a near-interface As dangling bond back-bonded to one Al, one Ga and one In in Al2O3/As-terminated In0.5Ga0.5As(001) (1.0 Å into the In0.5Ga0.5As from interface 2, the lower As-terminated (001) face of In0.5Ga0.5As against Al2O3, total charge 0, reaction: As• + NH3 → As-NH2 + H) was studied in r²SCAN+rVV10 + transition-state theory with a kT/h prefactor (remark: one path at one site in one model; the bonds that change differ from those named; the released atom ends up bonded, not free; not checked against measurements), where its log10(k_f/s⁻¹) with zero-point energy correction at 125 °C equals 3.2, its log10(k_f/s⁻¹) with zero-point energy correction at 400 °C equals 7.4, its log10 k_−1 (k_−1 in s⁻¹, reverse step, ZPE-corrected) at 125 °C equals -2.9 and its log10 k_−1 (k_−1 in s⁻¹, reverse step, ZPE-corrected) at 400 °C equals 3.8.
Within RPBE, the Si vacancy on Ni-terminated δ-Ni2Si(100) (ideal cut, lowest-energy termination) (remark: the same calculation in r2SCAN missed its lab check on pure metals' adatoms; its lowest form is Ni vacancy plus Ni on Si's site; a lower path may exist) is found to have a migration energy barrier in the [010] direction of 1.32 eV, an activation energy for diffusion along [010] (formation + migration), stoichiometric crystal at 300 °C of 2.68 eV, a migration barrier along [010] relative to the lowest metastable state on the path of 1.25 eV, a TS energy along [010] relative to the unreconstructed defect of 1.24 eV, a migration barrier perpendicular to [010] of 2.24 eV and a sum of formation and migration energies for diffusion across [010], stoichiometric composition at 300 °C of 3.61 eV.
Tetrakis(ethylmethylamido)hafnium adsorbed on a full inhibitor layer of butanal (bound by butanal → C4H7O* + ½ H2; 4.0 per nm²), less one molecule per cell, on bare W(110) (1.48 nm² cell) was studied in optB88-vdW//r²SCAN+rVV10 (remark: not checked against measurements), where its energy change on adsorption of the intact molecule (negative if bound) equals -1.35 eV.
Within PBEsol on r²SCAN+rVV10 geometries, a shorted FeCAP made of (001)-oriented Pca21 Hf0.5Zr0.5O2 and Mo(110) electrodes (8 cation planes thick, ordered alloy, bcc Mo strained to fit the film, abrupt single-domain model, polarization counted from cubic fluorite, with 1/6 O added for each outermost cation at its top interface) (remark: not checked against measurements; such voltages were far off in lab checks, mostly with the wrong sign) is found to have a built-in potential at zero displacement field (top minus bottom electron barrier) of -0.08 V.
An H atom (neighbours Zn at 1.68 Å (which has 3 O), Zn at 1.70 Å (3 O); nearest O at 2.22 and 2.37 Å; H at 2.27 Å) at an O vacancy holding two H (charge +1; as two H on metals; the missing O was bonded to 1 In and 3 Zn; nearest metals Zn at 1.8 Å, Zn at 1.9 Å, Zn at 2.1 Å, In at 2.6 Å and Ga at 3.2 Å) in amorphous multicomponent oxide with In, Ga and Zn cations in a mole ratio of 1:1:4 was studied in HSE06 on r²SCAN geometries (remark: a learned potential made the glass; this form is never the stable one in HSE06), where its s-like net spin within the atom's PAW radius equals 0.168 electrons.
the reaction 2 Al(CH3)3(g) + 5 MoO2I2(g) → Mo(s) + 4 MoOI2(g) + 2 AlI(g) + 6 CO(g) + 9 H2(g) was studied in CCSD(T) with measured sublimation enthalpies, where its ΔH_298K for the reaction equals 14.11 eV.
Within rev-vdW-DF2 with HSE06 band edges, Hf_Bi in Aurivillius-phase SrBi2Ta2O9 [No. 36] (with the pure elements as reservoirs) (remark: not checked against measurements) is found to have a formation energy with the Fermi level at midgap of -5.76 eV and a ground-state defect charge for E_F − E_V = E_g/2 of 1 e.
the gas-phase dissociation TiF4(thf) → TiF4 + THF (thf: tetrahydrofuran) was studied in PBE0-D3(BJ)//ωB97X-D3(BJ) (remark: not checked against measurements), where its D_0 equals 0.67 eV.
A surface Co atom (bonded to 7 Si, and to As of the adsorbate; 0.4 Å below the adsorbate-free surface's top heavy atom) beside intact adsorbed AsH3 on (111)-oriented CoSi2 with a bare surface ending in the atomic planes Si, Co, Si (coverage 0.91 per nm²) was studied in PBEsol ΔSCF on r²SCAN+rVV10 geometries (remark: its lab check passed, but had no case like this), where its E_B(Co 2p3/2) − E_B(substrate Co 2p3/2) equals -0.08 eV.
The reaction Si-CH3 + HCl → Si-Cl + CH4 of one molecule with one Si-CH3 bond in low-k organosilicate glass (SiCOH) with a 2:3 CH3:Si ratio (Si27C18O45H54 supercell) (at one 1.84 Å bond picked as typical, with the attacked Si bonded to 3 O and 1 C, and the leaving C to 3 H and 1 Si at angles of 107°, 112° and 113° to the bond) was studied in r²SCAN+rVV10 (remark: this method missed its lab check on reaction energies; the glass is a bond-switching model), where its reaction free energy ΔG (T = 25 °C, p = 1 bar for each gas, byproduct desorbed into the gas) equals -0.99 eV, its reaction free energy ΔG (T = 400 °C, p = 1 bar for each gas, byproduct desorbed into the gas) equals -0.98 eV and its reaction free energy ΔG (T = 900 °C, p = 1 bar for each gas, byproduct desorbed into the gas) equals -0.94 eV.
Within r²SCAN with spin–orbit coupling + Boltzmann transport with a constant mean free path, NbCoSi [No. 62] (r2SCAN structure, axes b < a < c) (remark: the same calculation in r2SCAN missed its lab check; the mean Hall coefficient's sign depends on the scattering that is assumed) is found to have an ordinary Hall coefficient for B ∥ a and ω_cτ ≪ 1 at 295 K (R_H < 0 for electrons) of -7.95 ×10⁻¹⁰ m³/C, an ordinary low-field Hall coefficient R_H for B ∥ b at 295 K (negative for electrons) of 10.3 ×10⁻¹⁰ m³/C, a low-field ordinary Hall coefficient R_H at 295 K for B ∥ c of 10.7 ×10⁻¹⁰ m³/C and an orientation-averaged normal Hall coefficient at 295 K (low field, negative for n-type conduction) of 4.35 ×10⁻¹⁰ m³/C.
cyclo[C(CH3)CH2CH2CH2CH2]_ads → cyclo[C(CH3)CH2CH2CH2CH]_ads + H_ads at the ruthenium (0001) surface was studied in r²SCAN+rVV10//rev-vdW-DF2 (remark: not checked against measurements), where its energy of reaction with all species adsorbed separately equals -0.86 eV.